crystal	space group	case	functional	remark	²⁷Al isotropic hyperfine coupling constant [MHz]	²⁷Al dipolar hyperfine coupling b (A∥ = a_iso + 2b) [MHz]
wurtzite AlN	P63mc	Ta on Al's site, charge +1, spin 1/2, about Cs symmetry, nucleus: Al with 4 N at 1.88 to 1.91 Å, 3.26 Å from the atom with the most spin	PBEsol on HSE06 geometries	the isotropic part lacks core polarization	29.8	2.43